Simulation summary

[LAK on r²SCAN geometries] amorphous mixed oxide of indium, gallium and zinc in the atomic proportions 1:1:2, Ga atom (neighbours O at 1.82, 1.85, 1.85 and 1.86 Å; nearest metal Ga at 3.06 Å; 2.46 Å from the defect) at interstitial H (charge 0; as H on metal; nearest metals Zn at 1.7 Å, Ga at 2.0 Å, Zn at 2.3 Å, Ga at 2.5 Å and Ga at 3.4 Å) (remark: a learned potential made the glass; the structure isn't a minimum in HSE06; this form is never the stable one in HSE06): s-orbital spin population in the atom's PAW sphere = -0.002 electrons, l = 1 projected spin population in the atom's PAW augmentation sphere = -0.004 electrons, d component of the site-projected spin magnetisation (PAW sphere) = -0.001 electrons
[LAK on r²SCAN geometries] amorphous mixed oxide of indium, gallium and zinc in the atomic proportions 1:3:6, Zn atom (neighbours O at 1.95, 2.04, 2.10 and 2.28 Å; nearest metal Zn at 2.78 Å; 1.68 Å from the defect) at an O vacancy (charge +1; the missing O was bonded to 1 Ga and 3 Zn; nearest metals Zn at 1.7 Å, Zn at 1.7 Å, Zn at 2.5 Å, Ga at 2.8 Å and Zn at 3.1 Å) (remark: a learned potential made the glass; this form is never the stable one in HSE06): s-orbital spin population in the atom's PAW sphere = 0.046 electrons, l = 1 projected spin population in the atom's PAW augmentation sphere = 0.041 electrons, d component of the site-projected spin magnetisation (PAW sphere) = 0.009 electrons
[LAK on r²SCAN geometries] amorphous Ga-Zn oxide (Ga:Zn = 5:1), Ga atom (neighbours O at 1.82, 1.86, 1.89 and 1.89 Å; nearest metal Ga at 3.08 Å; 3.97 Å from the defect) at an O vacancy (charge +1; the missing O was bonded to 3 Ga and 1 Zn; nearest metals Ga at 1.6 Å, Ga at 1.9 Å, Zn at 2.6 Å, Ga at 2.8 Å and Ga at 3.6 Å) (remark: a learned potential made the glass; this form is never the stable one in HSE06): s-orbital spin population in the atom's PAW sphere = 0.004 electrons, l = 1 projected spin population in the atom's PAW augmentation sphere = 0.004 electrons, d component of the site-projected spin magnetisation (PAW sphere) = 0.001 electrons
[HSE06 on r²SCAN geometries] a-Ga2O3, Ga atom (neighbours O at 1.85, 1.85, 1.92, 1.93 and 2.14 Å; nearest metal Ga at 2.93 Å; 4.98 Å from the defect) at an O vacancy holding one H (charge 0; as H on metal; the missing O was bonded to 3 Ga; nearest metals Ga at 1.7 Å, Ga at 1.8 Å, Ga at 1.9 Å, Ga at 3.3 Å and Ga at 3.3 Å) (remark: a learned potential made the glass; this form is never the stable one in HSE06): s-orbital spin population in the atom's PAW sphere = 0.003 electrons, l = 1 projected spin population in the atom's PAW augmentation sphere = 0.002 electrons, d component of the site-projected spin magnetisation (PAW sphere) = 0.001 electrons
[r²SCAN] amorphous Ga-Zn oxide (Ga:Zn = 1:5), Ga atom (neighbours O at 1.82, 1.84, 1.86 and 1.88 Å; nearest metal Zn at 2.80 Å; 2.32 Å from the defect) at an O vacancy (charge +1; the missing O was bonded to 1 Ga and 3 Zn; nearest metals Zn at 1.4 Å, Zn at 2.1 Å, Zn at 2.2 Å, Ga at 2.3 Å and Zn at 3.4 Å) (remark: a learned potential made the glass; this form is never the stable one in HSE06): s-orbital spin population in the atom's PAW sphere = -0.002 electrons, l = 1 projected spin population in the atom's PAW augmentation sphere = -0.003 electrons, d component of the site-projected spin magnetisation (PAW sphere) = 0.001 electrons
[r²SCAN] amorphous phase of InGaZnO4 (3 K/ps quench), O atom (neighbours Ga at 2.04 Å (which has 5 O), In at 2.09 Å (5 O), In at 2.19 Å (6 O), In at 2.32 Å (4 O); 2.78 Å from the defect) at an O vacancy (charge +1; the missing O was bonded to 1 In, 1 Ga and 1 Zn; nearest metals In at 2.0 Å, Zn at 2.0 Å, Ga at 2.6 Å, Ga at 3.2 Å and In at 3.8 Å) (remark: a learned potential made the glass; it may ionize in a larger cell; this form is never the stable one in HSE06): s-orbital spin population in the atom's PAW sphere = 0.006 electrons, l = 1 projected spin population in the atom's PAW augmentation sphere = 0.028 electrons
[HSE06 on r²SCAN geometries] amorphous In-Ga-Zn oxide (In:Ga:Zn = 3:2:1), Zn atom (neighbours O at 1.94, 2.04, 2.10 and 2.10 Å; nearest metal Ga at 2.81 Å; 3.31 Å from the defect) at an O vacancy holding one H (charge 0; as H on metal; the missing O was bonded to 2 In and 1 Ga; nearest metals Ga at 1.9 Å, In at 2.0 Å, In at 2.3 Å, Ga at 3.3 Å and Zn at 3.4 Å) (remark: a learned potential made the glass; it may ionize in a larger cell; this form is never the stable one in HSE06): s-orbital spin population in the atom's PAW sphere = 0.014 electrons, l = 1 projected spin population in the atom's PAW augmentation sphere = 0.018 electrons, d component of the site-projected spin magnetisation (PAW sphere) = 0.016 electrons
[r²SCAN] amorphous mixed oxide of indium, gallium and zinc in the atomic proportions 4:1:1, In atom (neighbours O at 2.10, 2.12 and 2.17 Å; nearest metal Zn at 2.98 Å; 1.53 Å from the defect) with the most spin in its sphere at an O vacancy (charge +1; the missing O was bonded to 2 In and 1 Ga; nearest metals In at 1.5 Å, Ga at 2.6 Å, In at 2.7 Å, Zn at 3.2 Å and In at 4.7 Å) (remark: a learned potential made the glass; this form is never the stable one in HSE06): s-orbital spin population in the atom's PAW sphere = 0.198 electrons, l = 1 projected spin population in the atom's PAW augmentation sphere = 0.108 electrons, d component of the site-projected spin magnetisation (PAW sphere) = -0.006 electrons
[LAK on r²SCAN geometries] amorphous mixed oxide of indium, gallium and zinc in the atomic proportions 1:3:2, Ga atom (neighbours O at 1.87, 1.89 and 1.89 Å; nearest metal Ga at 2.72 Å; 1.98 Å from the defect) with the most spin in its sphere at an O vacancy holding one H (charge 0; as H on metal; the missing O was bonded to 3 Ga; nearest metals Ga at 1.7 Å, Ga at 2.0 Å, Ga at 2.1 Å, Ga at 3.4 Å and Ga at 3.6 Å) (remark: a learned potential made the glass; this form is never the stable one in HSE06): s-orbital spin population in the atom's PAW sphere = 0.092 electrons, l = 1 projected spin population in the atom's PAW augmentation sphere = 0.098 electrons, d component of the site-projected spin magnetisation (PAW sphere) = 0.012 electrons
[r²SCAN] amorphous In-Zn-O with In:Zn = 1:2, In atom (neighbours O at 2.07, 2.07, 2.09 and 2.14 Å; nearest metal Zn at 3.12 Å; 2.29 Å from the defect) at an O vacancy (charge +1; the missing O was bonded to 2 In and 1 Zn; nearest metals Zn at 1.7 Å, In at 1.8 Å, In at 2.3 Å, In at 3.3 Å and Zn at 3.6 Å) (remark: a learned potential made the glass; this form is never the stable one in HSE06): s-orbital spin population in the atom's PAW sphere = 0.002 electrons, l = 1 projected spin population in the atom's PAW augmentation sphere = 0.001 electrons, d component of the site-projected spin magnetisation (PAW sphere) = 0.002 electrons
[r²SCAN] amorphous Ga-Zn oxide (Ga:Zn = 1:1), O atom (neighbours Ga at 1.82 Å (which has 3 O), Zn at 1.88 Å (4 O), Zn at 1.93 Å (4 O); 3.35 Å from the defect) at an O vacancy (charge +1; the missing O was bonded to 2 Ga and 1 Zn; nearest metals Ga at 1.8 Å, Zn at 2.1 Å, Ga at 2.6 Å, Zn at 3.2 Å and Ga at 3.5 Å) (remark: a learned potential made the glass; this form is never the stable one in HSE06): s-orbital spin population in the atom's PAW sphere = 0.006 electrons, l = 1 projected spin population in the atom's PAW augmentation sphere = 0.058 electrons
[r²SCAN] amorphous mixed oxide of indium, gallium and zinc in the atomic proportions 5:1:6, O atom (neighbours Zn at 1.89 Å (which has 3 O), Zn at 2.03 Å (4 O), Zn at 2.05 Å (4 O), In at 2.08 Å (5 O); 3.24 Å from the defect) at an O vacancy (charge +1; the missing O was bonded to 1 In, 1 Ga and 2 Zn; nearest metals Zn at 1.8 Å, Zn at 1.8 Å, In at 2.6 Å, Ga at 2.9 Å and Zn at 3.5 Å) (remark: a learned potential made the glass; it may ionize in a larger cell; this form is never the stable one in HSE06): s-orbital spin population in the atom's PAW sphere = 0.004 electrons, l = 1 projected spin population in the atom's PAW augmentation sphere = 0.027 electrons
[r²SCAN] amorphous mixed oxide of indium, gallium and zinc in the atomic proportions 3:1:2, In atom (neighbours O at 2.07, 2.14, 2.28 and 2.29 Å; nearest metal In at 2.98 Å; 1.96 Å from the defect) with the most spin in its sphere at an O vacancy (charge +1; the missing O was bonded to 3 In and 1 Ga; nearest metals In at 2.0 Å, In at 2.2 Å, In at 2.3 Å, Ga at 2.9 Å and Zn at 3.2 Å) (remark: a learned potential made the glass; this form is never the stable one in HSE06): s-orbital spin population in the atom's PAW sphere = 0.082 electrons, l = 1 projected spin population in the atom's PAW augmentation sphere = 0.062 electrons, d component of the site-projected spin magnetisation (PAW sphere) = 0.005 electrons
[HSE06 on r²SCAN geometries] amorphous In-Ga oxide (In:Ga = 1:5), In atom (neighbours O at 2.06, 2.10, 2.18, 2.20, 2.28 and 2.41 Å; nearest metal Ga at 2.96 Å; 4.02 Å from the defect) at an O vacancy (charge +1; the missing O was bonded to 3 Ga; nearest metals Ga at 1.7 Å, Ga at 1.9 Å, Ga at 2.2 Å, Ga at 3.4 Å and Ga at 3.5 Å) (remark: a learned potential made the glass; this form is never the stable one in HSE06): s-orbital spin population in the atom's PAW sphere = 0.002 electrons, l = 1 projected spin population in the atom's PAW augmentation sphere = 0.002 electrons, d component of the site-projected spin magnetisation (PAW sphere) = 0.001 electrons
[r²SCAN] amorphous mixed oxide of indium, gallium and zinc in the atomic proportions 1:4:1, Zn atom (neighbours O at 1.92, 1.98, 2.02 and 2.04 Å; nearest metal Ga at 2.89 Å; 4.64 Å from the defect) at an O vacancy holding two H (charge +1; as H2; the missing O was bonded to 3 Ga; nearest metals Ga at 1.9 Å, Ga at 2.4 Å, Ga at 2.8 Å, Ga at 3.0 Å and Ga at 3.2 Å) (remark: a learned potential made the glass; this form is never the stable one in HSE06): s-orbital spin population in the atom's PAW sphere = 0.002 electrons, l = 1 projected spin population in the atom's PAW augmentation sphere = 0.001 electrons, d component of the site-projected spin magnetisation (PAW sphere) = 0.001 electrons
[r²SCAN] amorphous Ga-Zn-O with Ga:Zn = 2:1, O atom (neighbours Ga at 1.86 Å (which has 3 O), Ga at 1.88 Å (4 O), Ga at 1.89 Å (4 O); 5.42 Å from the defect) at an O vacancy holding one H (charge 0; as H on metal; the missing O was bonded to 2 Ga and 1 Zn; nearest metals Ga at 1.9 Å, Ga at 2.0 Å, Zn at 2.1 Å, Ga at 2.6 Å and Zn at 3.1 Å) (remark: a learned potential made the glass; this form is never the stable one in HSE06): s-orbital spin population in the atom's PAW sphere = 0.007 electrons, l = 1 projected spin population in the atom's PAW augmentation sphere = 0.042 electrons
[HSE06 on r²SCAN geometries] amorphous In-Ga-Zn oxide (In:Ga:Zn = 3:1:1), O atom (neighbours Zn at 2.09 Å (which has 4 O), In at 2.14 Å (4 O), In at 2.15 Å (6 O), In at 2.33 Å (5 O); 2.88 Å from the defect) at an O vacancy (charge +1; the missing O was bonded to 4 In; nearest metals In at 2.1 Å, In at 2.2 Å, In at 2.5 Å, In at 2.6 Å and In at 3.6 Å) (remark: a learned potential made the glass; the structure isn't a minimum in HSE06; this form is never the stable one in HSE06): s-orbital spin population in the atom's PAW sphere = 0.004 electrons, l = 1 projected spin population in the atom's PAW augmentation sphere = 0.059 electrons
[LAK on r²SCAN geometries] amorphous In-Ga-Zn oxide (In:Ga:Zn = 2:3:1), In atom (neighbours O at 2.02, 2.05, 2.06 and 2.13 Å; nearest metal Ga at 3.24 Å; 2.78 Å from the defect) at an O vacancy (charge +1; the missing O was bonded to 2 In and 2 Ga; nearest metals Ga at 1.9 Å, In at 2.3 Å, Ga at 2.5 Å, In at 2.8 Å and In at 3.6 Å) (remark: a learned potential made the glass; it may ionize in a larger cell; this form is never the stable one in HSE06): s-orbital spin population in the atom's PAW sphere = 0.002 electrons, l = 1 projected spin population in the atom's PAW augmentation sphere = 0.000 electrons, d component of the site-projected spin magnetisation (PAW sphere) = 0.001 electrons
[r²SCAN] amorphous In-Ga-O with In:Ga = 3:1, In atom (neighbours O at 2.03, 2.03, 2.10 and 2.13 Å; nearest metal Ga at 3.12 Å; 5.31 Å from the defect) at an O vacancy (charge +1; the missing O was bonded to 2 In and 1 Ga; nearest metals Ga at 2.0 Å, In at 2.3 Å, In at 2.4 Å, Ga at 2.9 Å and In at 3.5 Å) (remark: a learned potential made the glass; it may ionize in a larger cell; this form is never the stable one in HSE06): s-orbital spin population in the atom's PAW sphere = 0.007 electrons, l = 1 projected spin population in the atom's PAW augmentation sphere = 0.001 electrons, d component of the site-projected spin magnetisation (PAW sphere) = 0.001 electrons
[HSE06 on r²SCAN geometries] amorphous mixed oxide of indium, gallium and zinc in the atomic proportions 2:1:2, O atom (neighbours Ga at 1.87 Å (which has 4 O), Ga at 1.89 Å (4 O), Zn at 1.94 Å (4 O); 2.47 Å from the defect) at an O vacancy (charge +1; the missing O was bonded to 1 In, 1 Ga and 1 Zn; nearest metals Ga at 1.7 Å, Zn at 1.9 Å, In at 2.1 Å, Zn at 3.3 Å and In at 3.4 Å) (remark: a learned potential made the glass; this form is never the stable one in HSE06): s-orbital spin population in the atom's PAW sphere = 0.008 electrons, l = 1 projected spin population in the atom's PAW augmentation sphere = 0.042 electrons
[HSE06 on r²SCAN geometries] amorphous In-Zn-O with In:Zn = 5:1, H atom (neighbours Zn at 1.82 Å (which has 4 O), In at 2.11 Å (5 O), In at 2.16 Å (5 O), In at 2.38 Å (4 O); nearest O at 2.50 and 2.54 Å) at an O vacancy holding one H (charge 0; as H on metal; the missing O was bonded to 3 In and 1 Zn; nearest metals Zn at 2.1 Å, In at 2.1 Å, In at 2.2 Å, In at 2.4 Å and In at 3.4 Å) (remark: a learned potential made the glass; it may ionize in a larger cell; this form is never the stable one in HSE06): s-orbital spin population in the atom's PAW sphere = 0.006 electrons
[LAK on r²SCAN geometries] a-In2O3, In atom (neighbours O at 2.12, 2.14, 2.18, 2.21, 2.22 and 2.29 Å; nearest metal In at 3.00 Å; 4.63 Å from the defect) at an O vacancy holding one H (charge 0; as H on metal; the missing O was bonded to 3 In; nearest metals In at 1.6 Å, In at 2.1 Å, In at 2.4 Å, In at 3.1 Å and In at 3.8 Å) (remark: a learned potential made the glass; this form is never the stable one in HSE06): s-orbital spin population in the atom's PAW sphere = 0.003 electrons, l = 1 projected spin population in the atom's PAW augmentation sphere = 0.003 electrons, d component of the site-projected spin magnetisation (PAW sphere) = 0.002 electrons
[r²SCAN] amorphous mixed oxide of indium, gallium and zinc in the atomic proportions 2:1:1, O atom (neighbours Ga at 1.86 Å (which has 4 O), Ga at 1.93 Å (5 O), In at 2.20 Å (4 O); 3.37 Å from the defect) at an O vacancy (charge +1; the missing O was bonded to 2 In and 1 Ga; nearest metals In at 2.0 Å, In at 2.1 Å, Ga at 2.8 Å, Zn at 3.7 Å and Ga at 3.8 Å) (remark: a learned potential made the glass; this form is never the stable one in HSE06): s-orbital spin population in the atom's PAW sphere = 0.005 electrons, l = 1 projected spin population in the atom's PAW augmentation sphere = 0.049 electrons
[LAK on r²SCAN geometries] amorphous mixed oxide of indium, gallium and zinc in the atomic proportions 1:1:4, O atom (neighbours Ga at 1.82 Å (which has 3 O), Ga at 1.89 Å (4 O), Zn at 2.03 Å (5 O); 2.74 Å from the defect) at an O vacancy (charge +1; the missing O was bonded to 1 In, 1 Ga and 1 Zn; nearest metals Ga at 1.7 Å, In at 2.1 Å, Zn at 2.4 Å, In at 3.5 Å and In at 3.5 Å) (remark: a learned potential made the glass; it may ionize in a larger cell; this form is never the stable one in HSE06): s-orbital spin population in the atom's PAW sphere = 0.010 electrons, l = 1 projected spin population in the atom's PAW augmentation sphere = 0.058 electrons
[r²SCAN] amorphous In-Zn-O with In:Zn = 1:5, In atom (neighbours O at 2.08, 2.09, 2.09 and 2.11 Å; nearest metal Zn at 2.99 Å; 2.49 Å from the defect) at an O vacancy (charge +1; the missing O was bonded to 1 In and 4 Zn; nearest metals Zn at 2.0 Å, Zn at 2.0 Å, Zn at 2.0 Å, In at 2.5 Å and Zn at 2.7 Å) (remark: a learned potential made the glass; it may ionize in a larger cell; this form is never the stable one in HSE06): s-orbital spin population in the atom's PAW sphere = 0.004 electrons, l = 1 projected spin population in the atom's PAW augmentation sphere = 0.002 electrons, d component of the site-projected spin magnetisation (PAW sphere) = 0.003 electrons
[r²SCAN] amorphous In-Zn-O with In:Zn = 1:1, In atom (neighbours O at 2.12, 2.12, 2.13 and 2.24 Å; nearest metal Zn at 3.02 Å; 2.12 Å from the defect) with the most spin in its sphere at an O vacancy (charge +1; the missing O was bonded to 4 In; nearest metals In at 2.1 Å, In at 2.3 Å, In at 2.4 Å, In at 2.4 Å and Zn at 3.3 Å) (remark: a learned potential made the glass; it may ionize in a larger cell; this form is never the stable one in HSE06): s-orbital spin population in the atom's PAW sphere = 0.058 electrons, l = 1 projected spin population in the atom's PAW augmentation sphere = 0.034 electrons, d component of the site-projected spin magnetisation (PAW sphere) = 0.004 electrons
[r²SCAN] amorphous In-Ga-Zn oxide (In:Ga:Zn = 1:2:1), O atom (neighbours Ga at 1.81 Å (which has 4 O), Zn at 1.90 Å (3 O), In at 2.04 Å (5 O); 3.02 Å from the defect) at an O vacancy (charge +1; the missing O was bonded to 1 Ga and 3 Zn; nearest metals Zn at 1.8 Å, Zn at 1.8 Å, Zn at 2.1 Å, Ga at 2.7 Å and In at 3.5 Å) (remark: a learned potential made the glass; it may ionize in a larger cell; this form is never the stable one in HSE06): s-orbital spin population in the atom's PAW sphere = 0.007 electrons, l = 1 projected spin population in the atom's PAW augmentation sphere = 0.028 electrons
[r²SCAN] amorphous Ga-Zn-O with Ga:Zn = 1:2, Zn atom (neighbours O at 1.90, 1.97, 2.03 and 2.27 Å; H at 1.85 Å; nearest metal Zn at 2.91 Å; 1.85 Å from the defect) at interstitial H (charge 0; as H on metal; nearest metals Zn at 1.7 Å, Zn at 1.9 Å, Ga at 2.9 Å, Zn at 3.6 Å and Ga at 3.7 Å) (remark: a learned potential made the glass; the structure isn't a minimum in HSE06; this form is never the stable one in HSE06): s-orbital spin population in the atom's PAW sphere = -0.009 electrons, l = 1 projected spin population in the atom's PAW augmentation sphere = -0.003 electrons, d component of the site-projected spin magnetisation (PAW sphere) = 0.057 electrons